Calculated properties

Calculations on the P-P pair (P$_{Te}$–P$_{Te}$) in zinc-blende CdTe with HSE06 hybrid DFT (remark: the host may rearrange around P_Te(+1)) yield a binding energy for E$_F$ at the VBM (positive if bound) of 0.97 eV.